Relaxed structures from a DFT study of interstitial O near the interface of amorphous Al2O3 on amorphous SiO2

They can include metastable forms and reference structures, such as a clean host or a free molecule. Learned potentials proposed many of the starting structures, and made any amorphous part.

A periodic cell (Al104O297Si70), relaxed in HSE06:
471
Lattice="11 11 0 -11 11 0 0 0 24.3453" pbc="T T T"
Al 2.371 19.438 0.045
Al -5.631 12.017 0.129
Al 5.341 11.993 0.078
Al 2.478 13.897 0.127
Al 2.515 2.931 0.163
O 2.874 17.338 0.21
O 1.04 1.969 0.317
Si -3.878 7.414 0.267
Si 7.102 7.443 0.291
Si -2.116 5.139 0.425
O -6.826 8.722 0.364
O 4.138 8.777 0.35
O 1.007 12.964 0.35
Si -2.195 16.158 0.432
O -6.877 13.212 0.494
O 4.061 13.151 0.473
O -8.636 10.311 0.598
O 2.288 10.319 0.614
Al 5.978 15.822 0.59
Al -5.158 15.892 0.623
Al -10.14 11.238 0.744
Al 0.76 11.242 0.775
Al -0.478 2.801 0.861
O 3.398 5.884 0.92
Al -0.515 13.816 0.853
O -3.373 4.349 1.145
O -3.468 15.398 1.146
O -4.945 6.543 1.184
O 6.037 6.592 1.224
Al -1.15 7.735 1.226
O -1.501 12.477 1.219
O 9.464 12.511 1.198
Al -1.173 18.76 1.238
O -2.904 8.293 1.265
O 8.078 8.326 1.282
O -1.44 6.014 1.647
O 1.862 7.972 1.644
Al -7.185 10.035 1.608
Al 3.778 10.073 1.586
O -1.488 17.036 1.641
O -5.882 11.216 1.74
O 5.121 11.206 1.704
O 1.865 19.013 1.693
O 2.62 14.663 1.759
O 2.562 3.497 1.862
Al 2.375 17.333 1.933
O -5.646 15.138 2.122
O 5.416 15.093 2.069
Al 2.37 6.41 2.249
Al -6.848 13.907 2.215
Al 4.157 13.925 2.155
O -0.096 3.522 2.424
O -0.106 14.543 2.404
O -10.379 10.872 2.502
O 0.578 10.854 2.527
O -0.468 8.498 2.593
Al -2.504 12.264 2.576
Al 8.502 12.262 2.573
O -0.485 19.523 2.603
Al -3.588 9.093 2.84
O -3.519 10.836 2.781
O 7.478 10.839 2.787
Al -5.577 6.775 2.922
Al 7.4 9.095 2.859
Al 1.247 9.191 2.86
O 1.174 16.529 2.915
Al 1.249 20.193 2.875
Al -3.893 4.104 3
Al -0.706 5.114 3.019
Al 5.389 6.8 2.996
O -5.189 8.453 2.962
O 5.797 8.473 3.011
Al -3.916 15.127 2.995
Al -0.705 16.146 2.978
O 1.16 5.493 3.053
O -3.935 13.276 3.068
O 7.074 13.266 3.089
O -7.935 9.881 3.185
O 3.048 9.872 3.165
Al 5.913 11.858 3.244
Al 1.503 14.682 3.18
O 3.676 17.437 3.183
Al 1.486 3.649 3.284
Al -5.079 11.857 3.269
O 3.65 6.555 3.467
O 4.395 12.979 3.613
O -2.27 4.365 3.699
O -6.588 12.966 3.673
O -2.277 15.396 3.677
Al 0.306 0.849 3.934
O -4.654 5.602 3.921
Al 0.298 11.876 3.937
O 1.635 12.994 3.887
O 1.618 1.982 4.024
O -1.426 12.348 3.987
O 9.593 12.352 3.976
O -4.673 16.608 3.968
O -2.601 8.41 4.096
O -2.608 19.388 4.099
O -0.877 6.266 4.324
Al -0.805 7.988 4.338
O -0.837 17.254 4.32
Al -0.804 18.984 4.336
O 2.742 15.066 4.425
O 2.769 4.056 4.499
O 0.995 8.511 4.504
O 0.979 19.541 4.512
Al -7.134 10.28 4.694
Al 3.852 10.278 4.677
O -5.445 10.818 4.687
O 5.532 10.844 4.676
Al 3.028 16.747 4.773
Al 3.035 5.718 4.957
Al -7.836 13.321 5.041
Al 3.136 13.335 4.976
Al -1.877 16.179 5.339
Al -1.599 2.408 5.388
O -0.176 3.424 5.372
Al -1.877 5.187 5.363
Al -1.597 13.356 5.431
O -0.132 14.293 5.415
O -10.758 10.865 5.456
O 0.239 10.878 5.458
O -7.44 8.798 5.626
O 3.553 8.811 5.627
O -7.992 11.512 5.636
O 2.975 11.529 5.585
Al -4.79 5.936 5.756
Al -3.116 8.207 5.802
Al 7.894 8.21 5.809
O 4.401 16.693 5.812
Al -4.772 16.924 5.806
O 4.428 5.684 5.945
O -3.019 6.387 5.996
Al 1.872 8.317 5.986
O -2.993 17.381 6.02
Al 1.873 19.323 5.969
O -2.638 3.653 6.075
O -3.025 10.027 6.124
O 7.972 10.042 6.104
O -2.621 14.638 6.064
O 1.995 17.582 6.111
O 2.005 6.591 6.235
O -4.905 7.727 6.162
O 6.112 7.721 6.175
O -1.156 8.344 6.191
Al -4.491 11.021 6.231
Al 6.495 11.028 6.219
O -1.165 19.331 6.181
Al 9.684 10.447 6.427
Al -1.307 10.41 6.455
Al -9.413 11.136 6.589
Al 1.589 11.143 6.586
O -4.418 12.659 6.602
O 6.565 12.661 6.615
O -0.72 5.508 6.745
O 9.523 12.26 6.707
O -7.452 13.94 6.737
O 3.52 13.953 6.676
O -0.7 16.466 6.716
O -1.503 12.219 6.755
Al -6.27 8.528 6.902
Al 4.73 8.52 6.889
Al -0.025 3.961 7.016
Al -0.021 14.915 7.021
O 6.089 15.589 7.016
O -4.864 15.575 7.072
Al -3.865 14.147 7.176
Al 7.101 14.166 7.159
O -5.396 9.996 7.273
O 5.599 9.991 7.258
Al 4.332 15.54 7.258
Al 4.378 4.517 7.355
O -9.316 9.502 7.356
O 1.687 9.512 7.357
Al -1.176 6.93 7.643
Al -1.186 17.899 7.6
O 1.261 1.453 7.691
O 1.547 4.229 7.679
O 1.27 12.446 7.704
O 1.548 15.225 7.674
Al 1.84 16.936 7.824
Al 1.851 5.927 7.973
Al 2.499 2.793 8.248
O -0.879 10.473 8.196
O 10.097 10.501 8.166
Al 2.516 13.802 8.242
Al -0.497 1.327 8.314
Al -0.486 12.304 8.339
O 3.541 16.872 8.319
O -0.873 3.123 8.359
O 3.567 5.838 8.405
O -0.864 14.103 8.378
O 0.467 17.953 8.442
O 0.448 6.971 8.505
O -2.248 8.127 8.527
O 3.997 8.738 8.521
O -7.004 8.755 8.53
O -2.24 19.113 8.504
O -2.275 16.692 8.748
O -2.296 5.709 8.761
Al -8.571 9.384 9.017
Al 2.434 9.38 9.017
Al -5.294 9.612 9.013
Al 5.704 9.593 8.999
O -3.615 14.274 8.979
O 7.359 14.305 8.955
O -6.71 14.59 9.022
O 4.253 14.617 8.966
Al -2.07 9.716 9.24
Al 8.926 9.709 9.207
Al -2.022 4.059 9.332
O -3.683 10.389 9.347
O 7.312 10.374 9.322
Al -2.007 15.047 9.344
Al -3.265 7.007 9.418
Al -3.247 17.994 9.405
O -4.788 7.921 9.629
O 6.224 7.902 9.621
O -5.945 11.116 9.736
O 5.049 11.1 9.716
Al 5.829 14.654 9.829
O 1.927 2.725 9.937
O 1.938 13.716 9.936
Al -5.134 14.637 9.866
O 2.425 10.849 9.976
O -8.58 10.86 9.967
O 1.74 5.454 10.145
Al 3.717 16.335 10.111
O -0.171 1.041 10.156
Al 3.75 5.305 10.17
O -0.168 12.031 10.18
O 1.763 16.441 10.158
Al 0.69 17.866 10.217
Al 0.67 6.89 10.28
O 1.911 8.201 10.311
O 1.895 19.203 10.3
O -5.359 16.273 10.432
O 5.613 16.295 10.383
Al -4.334 11.636 10.544
Al 6.66 11.635 10.505
O -1.472 9.868 10.844
O 9.532 9.869 10.806
Al -9.43 12.237 10.81
Al 1.581 12.233 10.815
O -1.218 4.164 10.878
O -2.71 12.21 10.95
O 8.286 12.216 10.895
O -1.25 15.148 10.903
O -3.228 6.754 11.148
O 4.02 6.85 11.143
Al -6.986 10.826 11.117
Al 4.024 10.82 11.112
O -5.066 13.402 11.14
O 5.909 13.405 11.096
O -3.205 17.737 11.133
O 3.998 17.862 11.114
Al -5.15 6.969 11.222
Al 5.879 6.962 11.227
O -0.687 7.269 11.217
Si -1.345 11.412 11.213
Si 9.648 11.413 11.175
O -0.668 18.24 11.157
Al 1.502 3.957 11.262
Al 1.538 14.95 11.27
Si 2.949 7.971 11.62
Si 2.927 18.973 11.615
O 3.306 4.153 11.689
O 3.334 15.149 11.677
O -7.32 9.315 11.868
O 3.705 9.31 11.873
O 5.808 10.922 11.939
O -5.208 10.92 11.964
O -7.934 11.971 12.072
O 3.084 11.965 12.074
Si -1.924 18.072 12.128
O 0.929 2.369 12.181
O -3.411 3.976 12.201
Si -1.961 7.076 12.163
O 0.951 13.365 12.187
O -3.414 14.984 12.306
Si -1.833 4.289 12.37
Si -1.83 15.29 12.405
O 0.896 4.969 12.579
Si -4.57 13.957 12.639
Si 6.434 13.963 12.585
O 0.917 15.949 12.59
O -0.799 11.623 12.718
O 10.178 11.618 12.687
O 2.001 7.372 12.762
O -4.999 7.76 12.789
O 6.047 7.774 12.779
O 1.999 18.371 12.77
O -1.758 5.743 13.046
O -1.725 16.759 13.043
O -2.382 19.268 13.104
O -2.437 8.243 13.167
Si -0.232 2.002 13.294
Si 3.686 4.02 13.287
Si -0.202 13.011 13.311
O -5.712 14.857 13.348
O 5.32 14.874 13.322
Si 3.715 15.027 13.272
O -1.281 3.192 13.386
O -1.251 14.2 13.413
Si -4.928 11.24 13.524
Si 6.105 11.249 13.494
O 6.86 12.697 13.498
Si 1.632 5.985 13.556
O -4.163 12.683 13.55
Si 1.646 16.977 13.56
Si -7.779 12.099 13.705
Si 3.256 12.101 13.704
Si -3.939 8.405 13.805
Si 7.129 8.426 13.768
O 3.05 5.302 14.046
O -7.909 13.683 14
O 3.134 13.686 13.995
O 3.076 16.306 14.036
O -4.13 10.006 14.136
O 6.923 10.025 14.1
O -6.37 11.496 14.201
O 4.669 11.496 14.188
O -8.889 11.207 14.445
O 2.152 11.209 14.458
O 0.129 1.735 14.834
O 0.667 6.421 14.751
O 0.178 12.748 14.847
O 0.682 17.397 14.763
O 7.127 7.73 15.223
O -3.994 7.715 15.263
Si -9.952 11.649 15.585
Si 1.08 11.644 15.59
O 0.259 10.391 16.14
Si -0.018 6.543 16.187
Si -0.018 17.532 16.192
O 0.248 21.396 16.159
O -1.196 5.455 16.43
O -0.651 8.015 16.419
O -1.212 16.462 16.44
O -0.643 19.011 16.414
Si 6.881 7.853 16.803
O 1.849 12.332 16.804
O -9.173 12.363 16.778
Si -4.147 7.84 16.856
O 5.382 7.322 17.104
Si -0.308 9.358 17.242
O 1.147 6.31 17.267
O -5.607 7.284 17.267
O -3.913 9.415 17.3
O 7.093 9.425 17.265
O 1.135 17.291 17.282
Si -0.309 20.348 17.251
O -3.205 6.729 17.557
O -2.863 12.193 17.572
O 8.161 12.19 17.573
O -3.233 17.732 17.564
O 1.765 3.786 17.659
Si -2.157 5.527 17.739
O 1.693 14.756 17.681
O 3.204 8.38 17.836
Si -2.174 16.535 17.75
O -2.799 4.019 17.924
O -7.797 8.321 17.931
O -2.817 15.026 17.931
O -1.556 9.996 18.019
O 9.44 9.976 18.031
Si 7.963 10.592 18.04
Si 1.893 2.254 18.097
Si -3.041 10.596 18.052
Si 1.87 13.23 18.12
Si 1.88 5.28 18.245
Si 4.235 7.18 18.194
O 3.429 5.763 18.268
Si -6.791 7.108 18.313
Si 1.848 16.25 18.261
O 3.406 16.69 18.288
O 0.719 9.005 18.424
O 0.713 19.987 18.432
Si -2.998 13.527 18.556
Si 8.017 13.525 18.556
O -7.678 13.007 18.813
Si 2.222 9.011 18.945
O 3.3 13.025 18.851
O -1.252 6.067 18.976
Si -8.798 9.001 18.99
O -1.273 17.073 18.993
O 0.769 1.754 19.175
O -8.386 10.522 19.222
O 2.633 10.521 19.235
O 0.753 12.698 19.189
O -4.478 13.295 19.206
O 6.53 13.292 19.192
O -3.708 10.781 19.529
O 7.273 10.769 19.506
O 1.115 5.251 19.681
O 4.815 7.395 19.711
O 1.096 16.253 19.703
O -1.94 2.438 19.816
O -1.942 13.431 19.805
O -6.293 7.259 19.863
Si -7.665 11.789 19.88
Si 3.33 11.796 19.904
Si -4.669 11.956 20.12
Si 6.336 11.955 20.109
O -6.165 11.392 20.176
O 4.834 11.414 20.198
Si -0.326 5.741 20.262
O 2.401 8.101 20.278
Si -0.347 16.742 20.281
O 2.339 19.139 20.355
Si 0.814 1.414 20.776
Si 0.798 12.379 20.793
Si 3.753 7.496 20.934
O -1.269 4.703 21.055
Si -7.343 7.527 21.075
O -8.601 12.24 21.148
O -1.282 15.688 21.059
Si -1.414 3.133 21.196
O 2.383 12.216 21.174
Si -1.423 14.118 21.19
O -0.013 0.124 21.253
O -0.025 11.09 21.28
O -0.003 6.831 21.376
O -0.028 17.817 21.409
O 0.084 2.622 21.55
O 3.502 6.035 21.582
O -4.401 12.341 21.637
O 6.642 12.33 21.618
O 0.071 13.596 21.553
O 3.359 17.203 21.933
O 4.317 8.499 22.068
O -6.69 8.626 22.062
O -1.117 8.958 22.101
O -1.056 19.985 22.093
O -2.431 2.827 22.408
O -2.437 13.805 22.398
Si -0.915 10.495 22.512
Si 10.128 10.522 22.505
Si -0.011 7.878 22.591
Si 0.009 18.877 22.614
O -2.346 11.207 22.67
O 8.692 11.226 22.691
Si -3.296 12.496 22.785
Si 7.723 12.502 22.783
O 1.483 8.42 22.872
O 1.524 19.35 22.919
Si 3.586 5.282 22.998
O 2.608 4.04 23.206
Si 5.025 9.146 23.339
O 5.058 10.722 23.307
O 2.477 15.073 23.251
Si 3.415 16.368 23.312
Si -5.952 9.157 23.361
O -5.889 10.727 23.384
O -5.899 15.931 23.432
O -4.539 8.377 23.54
O 6.451 8.416 23.566
O 4.947 15.911 23.604
O -3.001 6.231 23.899
O -0.214 10.501 23.949
O -3.018 17.283 23.902
O -0.149 21.533 23.928
O 3.006 6.518 24.036
O -0.505 7.367 24.044
O 6.88 12.698 24.142
O -0.516 18.404 24.065
O -1.019 4.15 24.233
O -4.083 12.689 24.173
O -1.108 15.151 24.249
Al 2.341 8.503 24.34

A periodic cell (Al104O297Si70, charge -1, net moment 1 μB), relaxed in HSE06:
471
Lattice="11 11 0 -11 11 0 0 0 24.3453" pbc="T T T"
O 2.752 6.367 0.05
Al 5.381 11.906 0.083
Al -5.611 12.068 0.081
O -7.391 12.251 0.088
Al 2.541 13.88 0.105
Al 2.206 19.772 0.105
Al 2.487 2.591 0.16
Si 7.183 7.288 0.2
O -7.076 9.319 0.213
O 0.853 1.935 0.304
Si -3.97 7.388 0.345
O 1.073 12.92 0.335
O 3.09 17.203 0.339
Si -2.174 5.178 0.447
O 4.193 8.634 0.359
O 4.122 13.094 0.449
Si -1.977 16.133 0.379
O 2.408 10.266 0.536
Al -4.895 15.598 0.524
Al 5.97 15.792 0.649
Al 0.922 11.184 0.742
Al -0.547 2.855 0.828
Al 0.216 0.344 0.915
O -9.223 10.356 0.853
Al -0.435 13.793 0.864
O 6.21 6.373 1.138
O -3.193 15.319 1.126
Al -1.101 18.777 1.138
O -3.371 4.32 1.184
Al -1.202 7.773 1.231
O 8.123 8.253 1.166
O -1.576 12.583 1.202
O -4.958 6.488 1.309
O -2.962 8.31 1.268
O 9.564 12.405 1.257
Al -7.503 10.811 1.356
O 1.906 7.997 1.648
Al 3.82 9.944 1.583
O -1.323 17.049 1.589
O -1.486 6.044 1.662
O 5.137 11.125 1.703
O 1.903 19.027 1.682
O 2.758 3.231 1.806
O -5.84 11.491 1.768
O 2.656 14.542 1.773
Al 2.451 6.33 1.877
O -5.344 14.697 1.942
Al 2.462 17.399 1.954
O 5.427 15.021 2.11
O 4.033 5.508 2.225
Al 4.193 13.828 2.152
O -0.131 3.464 2.428
O -0.027 14.553 2.405
O 0.673 10.824 2.498
O -0.458 19.613 2.476
O -0.444 8.475 2.591
Al -2.433 12.222 2.616
Al 8.522 12.193 2.634
O 1.209 5.418 2.72
Al 7.427 9.012 2.738
O 7.496 10.769 2.737
O -10.631 11.024 2.699
Al 1.286 20.417 2.71
Al 5.358 6.67 2.805
O 5.839 8.341 2.848
O -3.475 10.838 2.767
Al -6.847 14.703 2.825
Al -3.585 9.118 2.874
Al 1.286 9.136 2.867
Al -3.887 4.061 3.031
Al -0.67 5.118 2.959
Al -5.544 6.765 3.023
O -7.962 10.237 3.026
Al -3.755 15.058 2.95
Al -0.582 16.185 2.968
O 1.298 16.521 2.956
Al 1.542 3.612 3.061
O -5.122 8.411 3.128
O 7.091 13.208 3.07
O 3.082 9.852 3.175
Al 5.933 11.784 3.227
Al 1.573 14.661 3.193
O 3.717 17.471 3.244
Al -5.098 12.081 3.28
O -3.735 13.273 3.288
O 3.507 6.906 3.588
O 4.426 12.898 3.626
O -2.248 4.389 3.691
O -2.171 15.463 3.659
Al 0.392 11.818 3.924
O 1.675 12.982 3.949
O -6.464 13.261 3.864
O -4.755 16.464 3.881
O -4.654 5.529 3.987
O -1.299 12.325 3.974
O -2.564 19.406 4.024
Al 0.248 1.025 4.108
O 1.641 2.099 4.065
O -2.546 8.379 4.081
O 9.485 12.369 4.097
O 2.922 4.174 4.246
Al -0.742 19.07 4.222
O -0.74 6.203 4.326
Al -0.772 7.946 4.331
O -0.75 17.336 4.285
O 2.826 15.04 4.434
O 1.007 19.699 4.399
O 0.998 8.509 4.521
Al -7.126 10.367 4.557
O -5.45 10.939 4.64
Al 3.865 10.269 4.684
O 5.567 10.767 4.665
Al 3.039 16.74 4.756
Al 3.009 5.83 4.936
Al 3.188 13.319 5
Al -7.819 13.335 5.059
Al -1.87 5.169 5.334
Al -1.549 13.418 5.347
Al -1.807 16.23 5.293
O -0.12 14.419 5.37
O -0.189 3.182 5.53
O -7.41 8.868 5.49
O 0.297 10.852 5.465
Al -1.7 2.324 5.558
O -10.782 10.962 5.567
O -7.985 11.547 5.619
O 3.026 11.52 5.627
Al 7.903 8.202 5.717
O 3.543 8.819 5.663
Al -4.781 16.912 5.712
Al -4.78 5.93 5.79
Al -3.087 8.212 5.779
O 4.39 16.725 5.849
Al 1.901 19.393 5.84
O 4.405 5.706 5.913
O -3.008 17.383 5.889
O -2.987 6.384 5.99
Al 1.857 8.336 6.01
O -2.582 14.676 6.035
O -2.682 3.666 6.092
O 6.111 7.719 6.116
O 7.984 10.012 6.092
O -3.003 10.051 6.066
O 1.997 17.651 6.052
O 1.971 6.596 6.241
O -4.875 7.726 6.167
O -1.145 8.3 6.186
Al 6.52 11.007 6.207
Al -4.48 11.061 6.173
O -1.139 19.361 6.161
Al -1.295 10.47 6.402
Al 9.695 10.388 6.493
Al 1.622 11.147 6.609
Al -9.379 11.163 6.613
O 6.562 12.659 6.559
O -0.72 5.446 6.731
O -1.444 12.277 6.682
O -4.387 12.668 6.659
O -7.527 14.033 6.7
O 3.531 13.962 6.708
O -0.688 16.54 6.708
Al -6.265 8.58 6.794
Al 4.756 8.516 6.886
O 9.396 12.185 6.873
Al -0.035 14.97 7.003
O -4.871 15.588 7.015
Al -0.052 3.902 7.081
Al -3.833 14.184 7.139
O 6.073 15.602 7.062
O -5.374 10.019 7.215
Al 7.056 14.16 7.174
Al 4.376 4.547 7.326
O -9.272 9.502 7.301
O 5.63 9.983 7.268
Al 4.313 15.57 7.281
O 1.688 9.516 7.392
Al -1.196 6.895 7.599
Al -1.139 17.975 7.594
O 1.278 1.45 7.749
O 1.511 4.229 7.731
O 1.278 12.466 7.7
O 1.54 15.27 7.657
Al 1.837 16.994 7.747
Al 1.829 5.924 7.968
O -0.909 10.511 8.149
O 10.165 10.437 8.23
Al 2.494 13.835 8.244
Al 2.498 2.816 8.27
Al -0.486 12.333 8.301
O 3.503 16.887 8.334
Al -0.496 1.285 8.37
O -0.892 3.086 8.427
O 3.55 5.841 8.396
O -6.987 8.755 8.446
O -0.858 14.132 8.356
O 0.423 6.948 8.501
O -2.246 8.108 8.504
O 4.02 8.74 8.528
O 0.49 17.979 8.452
O -2.211 19.128 8.53
O -2.261 16.711 8.735
O -2.315 5.682 8.752
Al -8.552 9.373 8.971
Al 2.457 9.377 9.029
Al -5.293 9.594 8.951
Al 5.725 9.597 9.005
O -3.606 14.317 8.954
O 7.325 14.276 8.971
O -6.712 14.582 8.983
O 4.226 14.644 8.998
Al -2.073 9.709 9.187
Al 8.949 9.707 9.261
O -3.686 10.37 9.311
O 7.332 10.38 9.346
Al -1.997 15.07 9.332
Al -2.055 4.039 9.357
Al -3.264 6.999 9.404
Al -3.224 18 9.408
O -4.786 7.913 9.616
O 6.243 7.902 9.624
O -5.948 11.084 9.708
O 5.064 11.104 9.723
Al -5.134 14.638 9.831
O 1.922 13.729 9.938
Al 5.806 14.65 9.855
O 1.936 2.725 9.963
O -8.57 10.843 9.95
O 2.435 10.853 9.978
O -0.17 12.035 10.149
Al 3.693 16.332 10.116
O -0.165 1.015 10.207
Al 3.741 5.317 10.166
O 1.743 5.459 10.168
O 1.753 16.441 10.222
Al 0.699 17.87 10.23
Al 0.663 6.889 10.27
O 1.911 8.196 10.313
O 1.913 19.208 10.274
O -5.37 16.271 10.413
O 5.61 16.29 10.401
Al -4.339 11.612 10.504
Al 6.671 11.638 10.524
O -1.461 9.856 10.788
Al -9.417 12.224 10.818
Al 1.576 12.234 10.8
O -1.255 4.169 10.902
O 9.509 9.866 10.879
O -2.717 12.192 10.912
O 8.292 12.224 10.929
O -1.222 15.146 10.889
O -3.219 6.752 11.137
O 4.023 6.856 11.137
Al -6.986 10.808 11.095
Al 4.03 10.825 11.115
O -5.071 13.394 11.1
O 5.908 13.403 11.124
O -3.198 17.735 11.139
O 4.005 17.867 11.099
Al -5.148 6.968 11.207
Al 5.883 6.955 11.22
O -0.675 7.266 11.231
Si -1.347 11.399 11.169
Si 9.644 11.413 11.231
O -0.662 18.241 11.182
Al 1.513 3.954 11.283
Al 1.527 14.945 11.294
Si 2.949 7.969 11.625
Si 2.932 18.973 11.594
O 3.32 4.157 11.685
O 3.33 15.133 11.699
O -7.323 9.312 11.879
O 3.701 9.312 11.87
O -5.211 10.915 11.938
O 5.81 10.914 11.949
O -7.935 11.954 12.061
O 3.092 11.972 12.075
O 0.935 2.365 12.201
Si -1.96 7.078 12.159
O 0.942 13.337 12.187
O -3.404 14.967 12.248
Si -1.924 18.055 12.15
O -3.424 3.977 12.262
Si -1.847 4.296 12.401
Si -1.82 15.266 12.386
O 0.913 4.961 12.605
Si -4.563 13.947 12.595
Si 6.427 13.95 12.618
O 0.915 15.903 12.649
O -0.812 11.592 12.682
O 10.169 11.632 12.74
O 1.992 18.345 12.723
O 2.018 7.369 12.78
O 6.034 7.748 12.785
O -4.997 7.76 12.773
O -1.723 16.727 13.043
O -1.762 5.755 13.062
O -2.437 8.252 13.154
O -2.405 19.213 13.167
Si -0.222 2.018 13.323
Si 3.709 4.017 13.279
Si -0.218 12.971 13.297
O -5.689 14.854 13.323
Si 3.704 15.015 13.292
O -1.27 3.209 13.414
O -1.27 14.16 13.394
O 5.306 14.845 13.361
Si -4.927 11.237 13.496
Si 6.098 11.233 13.508
O -4.16 12.678 13.515
O 6.86 12.677 13.521
Si 1.656 5.98 13.574
Si 1.658 16.974 13.557
Si -7.776 12.09 13.694
Si 3.246 12.096 13.706
Si -3.94 8.408 13.789
Si 7.093 8.394 13.802
O 3.081 5.297 14.048
O -7.887 13.677 13.985
O 3.109 13.678 14.015
O 3.088 16.311 14.047
O -4.127 10.009 14.114
O 6.906 10.001 14.113
O -6.366 11.486 14.182
O 4.66 11.492 14.194
O -8.892 11.209 14.444
O 2.146 11.191 14.45
O 0.716 17.465 14.747
O 0.71 6.404 14.789
O 0.146 12.693 14.836
O 0.149 1.759 14.862
O -4.008 7.72 15.247
O 7.01 7.723 15.27
Si 1.061 11.599 15.58
Si -9.93 11.667 15.603
O 0.26 10.328 16.118
Si -0.008 6.508 16.212
Si 0.054 17.549 16.194
O 0.258 21.441 16.22
O -1.185 5.415 16.428
O -0.656 7.974 16.443
O -1.152 16.485 16.395
O -0.554 19.025 16.46
Si -4.123 7.85 16.844
O 1.81 12.273 16.814
O -9.108 12.395 16.761
Si 6.859 7.823 16.868
O 1.225 17.233 17.244
O 1.126 6.277 17.322
O 5.416 7.218 17.288
O -5.577 7.322 17.3
Si -0.285 9.318 17.253
O -3.85 9.425 17.268
O 7.068 9.399 17.328
Si -0.282 20.37 17.303
O -3.189 6.715 17.514
O -2.755 12.197 17.554
O 8.163 12.157 17.581
O -3.16 17.741 17.554
Si -2.177 5.485 17.715
O 1.77 14.697 17.667
Si -2.092 16.553 17.719
O 1.605 3.746 17.787
O -2.842 3.986 17.86
O -7.831 8.219 17.92
O -2.725 15.041 17.894
O 3.255 8.306 17.967
O -1.512 9.977 18.049
Si -2.987 10.605 18.037
Si 1.848 2.205 18.134
O 9.427 9.944 18.064
Si 7.952 10.573 18.082
Si 1.875 13.17 18.129
Si 1.936 16.196 18.232
Si 1.81 5.247 18.336
O 3.379 5.663 18.326
Si -6.758 7.08 18.339
Si 4.227 7.059 18.338
O 3.496 16.63 18.287
O 0.754 8.96 18.419
Si -2.936 13.546 18.517
Si 7.99 13.511 18.533
O 0.737 20.042 18.497
O 3.298 12.912 18.849
O -7.725 13.041 18.876
O -1.152 17.114 18.923
O -1.322 5.973 18.999
Si 2.22 8.924 19.035
Si -8.748 8.989 18.989
O 0.743 1.537 19.141
O -8.219 10.488 19.103
O -4.452 13.313 19.075
O 6.487 13.279 19.127
O 0.75 12.677 19.209
O 2.617 10.425 19.386
O -3.702 10.81 19.485
O 7.264 10.794 19.547
O 1.173 16.205 19.666
O -1.976 2.472 19.805
O 1.055 5.3 19.776
O -1.938 13.476 19.814
O 4.735 7.183 19.888
O -6.275 7.273 19.886
Si -7.646 11.766 19.874
Si 3.309 11.741 19.967
Si -4.637 12.018 20.055
Si 6.304 11.99 20.111
O -6.131 11.475 20.203
Si -0.25 16.763 20.226
Si -0.417 5.748 20.321
O 2.329 7.972 20.343
O 4.826 11.396 20.259
O 2.39 19.187 20.384
Si 0.791 1.327 20.77
Si 0.779 12.424 20.83
O -1.261 15.775 20.991
Si 3.644 7.367 21.084
Si -7.278 7.621 21.128
O -8.639 12.071 21.136
Si -1.369 3.095 21.189
O -1.309 4.684 21.152
O 2.362 12.232 21.21
Si -1.408 14.212 21.174
O 0.149 17.819 21.344
O -0.134 0.166 21.369
O 0.182 2.673 21.397
O -0.209 6.939 21.352
O -0.089 11.193 21.381
O -4.299 12.492 21.519
O 0.089 13.698 21.527
O 6.6 12.518 21.583
O 3.351 6.004 21.881
O -6.642 8.839 21.985
O -1.048 19.902 21.989
O 4.215 8.472 22.12
O 3.473 17.33 22.053
O -1.215 9.085 22.178
O -2.431 13.984 22.391
O -2.231 2.595 22.457
Si 9.951 10.421 22.496
O 8.448 11.006 22.535
Si 0.079 18.875 22.548
Si -0.126 7.949 22.605
Si -0.983 10.613 22.625
Si 7.698 12.415 22.743
O -2.366 11.418 22.844
Si -3.34 12.703 22.772
O 1.395 8.403 22.894
O 1.541 19.465 22.913
O 2.598 15.066 23.231
Si 3.412 5.256 23.33
Si 5.067 9.027 23.35
Si -5.947 9.311 23.347
O 5.194 10.6 23.328
O 2.562 3.904 23.404
O -5.295 10.739 23.371
Si 3.542 16.365 23.36
O 6.458 8.209 23.469
O -4.806 8.201 23.648
O -6.044 15.868 23.645
O 5.079 15.859 23.568
O -2.87 17.175 23.811
O -3.093 6.229 23.936
O -0.629 7.383 24.03
O -0.232 10.531 24.033
O -4.302 13.132 24.017
O -0.444 18.353 23.976
O -0.512 21.416 24
O 6.93 12.612 24.142
O -1.089 4.192 24.227
O -0.864 15.151 24.198
Al 2.376 8.327 24.297
